| Compound | Symmetry | Case | experiment | Method | Remark | Result |
|---|---|---|---|---|---|---|
| monoclinic NbLaSr2O6 | C2/m | - | - | MACE-MPA-0+D3(BJ) (machine-learned potential) | - | cell volume per atom 15.3 Å³/atom |
| RaMgPH | P3m1 | +1% biaxial strain in the (0001) plane | - | PET-MAD-S 1.6+D3(BJ) (machine-learned potential) | - | lowest optical-branch frequency at the BZ center (negative for an imaginary mode) 107.2 cm⁻¹ |
| cubic IrSbTe | P213 | - | - | DFT (PBEsol) | without LO-TO splitting | highest phonon wavenumber at q = 0 (without LO–TO splitting) 205 cm⁻¹ |
| trigonal CdSnTe2 | P3m1 | - | - | r2SCAN+rVV10 | without LO-TO splitting | highest phonon wavenumber at q = 0 (without LO–TO splitting) 171 cm⁻¹ |
| monoclinic ordered Mg0.4Cd0.6S | Cm | - | - | r2SCAN meta-GGA | - | ε_s 7.8 |
| NbW2Si6 | C222 | - | - | r2SCAN meta-GGA | - | e-ph coupling constant 0.287; electron MFP at 300 K 8.238 nm |
| tetragonal Au2KSbSe4 | I-42m | - | - | rev-vdW-DF2 | - | average DOS within approximately ±0.2 eV of the Fermi level 0.561 states/eV per atom |
| monoclinic BiLiNa3Cs2As | Pm | - | - | r2SCAN meta-GGA | - | calculated E_g 0.51 eV |
| TiNb2Rh3 | P4/mmm | - | - | r2SCAN+rVV10 | - | calculated E_g 0.00 eV |
| monoclinic ordered In0.5Al0.5BP2 | Pm | - | - | PET-OMat-S (machine-learned potential) | - | Voigt–Reuss–Hill shear modulus 56.18 GPa; VRH Young's modulus 139.8 GPa; Hill-averaged Poisson ratio 0.244; Vickers hardness predicted by an empirical model 8.483 GPa; aggregate compressional wave velocity V_P 6.914 km/s; shear sound speed (polycrystalline) 4.022 km/s |
| rhombohedral Sc2N | R-3m | - | - | DFT (PBEsol) | - | enthalpy of formation -1.37 eV/atom |
| Sn2Ge9C | P3m1 | - | - | SevenNet-0 (machine-learned potential) | doubtful: it relaxed to a cell whose proportions differ from the given one's by over 8% | enthalpy of formation 0.28 eV/atom |
| LaCu2Au | P4/mmm | - | - | vdW-DF3-opt1 | - | enthalpy of formation -0.02 eV/atom |
| tetragonal ZrZnIr2 | I4/mmm | - | - | DFT-LDA | - | calculated E_g 0.00 eV |
| tetragonal CuPt2Zr | I4/mmm | - | - | HSE06 hybrid DFT | without LO-TO splitting | highest phonon wavenumber at q = 0 (without LO–TO splitting) 211 cm⁻¹ |
| orthorhombic Zr3SiSe | Cmcm | (001) in-plane biaxial strain of +2.4%, no out-of-plane cell relaxation | - | rSCAN | - | average DOS within approximately ±0.2 eV of the Fermi level 0.551 states/eV per atom |
| CdI2-type nickel dioxide | - | uniaxially strained by +1.6% along [1-100], zero transverse strain | - | rVV10 | doubtful: it relaxed to a cell whose proportions differ from the given one's by over 8% | lowest optical-branch frequency at the BZ center (negative for an imaginary mode) 460.4 cm⁻¹ |
| cubic AlNiFeTi | F-43m | (001) in-plane biaxial strain of +4.5%, no out-of-plane cell relaxation | - | DFT (PBEsol) | without LO-TO splitting | highest phonon wavenumber at q = 0 (without LO–TO splitting) 321 cm⁻¹ |
| BaCrF6 | R-3 | - | - | DFT (PBEsol) | - | enthalpy of formation -3.04 eV/atom |
| La2Rh2AlSi | P4mm | - | - | HSE06 hybrid DFT | - | c33 65.88 GPa; c44 30.99 GPa; Hill-averaged Poisson ratio 0.232; aggregate compressional wave velocity V_P 4.282 km/s; shear sound speed (polycrystalline) 2.531 km/s; θ_D^el 297.8 K |
| double perovskite TaLaCa2O6 | - | - | - | DFT (PBEsol) | - | cell volume per atom 13.7 Å³/atom |
| orthorhombic AlGaVTi | Pmmm | - | - | r2SCAN meta-GGA | without LO-TO splitting | highest phonon wavenumber at q = 0 (without LO–TO splitting) 347 cm⁻¹ |
| orthorhombic InLa3Mg2 | Cmmm | - | - | DFT-LDA | - | average DOS within approximately ±0.2 eV of the Fermi level 1.143 states/eV per atom |
| tetragonal Ba2SeH2 | I4/mmm | (100) in-plane biaxial strain of +1%, no out-of-plane cell relaxation | - | HSE06 hybrid DFT | - | lowest optical-branch frequency at the BZ center (negative for an imaginary mode) 68.47 cm⁻¹ |
| orthorhombic ruthenium monosilicide (RuSi) | Pnma | - | RuSi (phase not stated): formation enthalpy = -84.098 kJ/mol | DFT-LDA | - | enthalpy of formation -0.58 eV/atom |
| Ag4Al | Immm | at 15 GPa | - | PET-OMAD-S (machine-learned potential) | - | lowest optical-branch frequency at the BZ center (negative for an imaginary mode) 72.67 cm⁻¹ |
| PbGeP2 | I-42d | - | - | r2SCAN+SOC | - | cell volume per atom 24.0 Å³/atom |
| rhombohedral Ca4As2HBr | R-3m | - | - | HSEsol | - | calculated E_g 2.07 eV |
| monoclinic CaK2I3Br | Cm | - | - | DFT (PBEsol) | - | harmonic mean of the directional hole effective masses 1.259 mₑ; Voigt–Reuss–Hill shear modulus 7.51 GPa; VRH Young's modulus 19.24 GPa; ω_max(Γ) of the simulation cell 189.7 cm⁻¹; energy relative to the composition-weighted average of K2CaBr4 and K2CaI4 in their C2/m forms -1.234 meV atom⁻¹; Hill-averaged Poisson ratio 0.280 |
| tetragonal ordered Mg0.5Zn0.25Cd0.25S | I-4 | - | - | LDA+U | - | one-third of the trace of the high-frequency dielectric tensor 5.061; polarization-averaged long-wavelength refractive index 2.250; birefringence n_∥ − n_⊥ relative to the optic axis 0.012 |
| BaPb2SnTe4 | P4/mmm | - | - | r2SCAN+rVV10 | - | calculated min. direct gap 0.983 eV |
| cubic Al2RuHf | F-43m | - | - | SCAN | - | cell volume per atom 15.5 Å³/atom |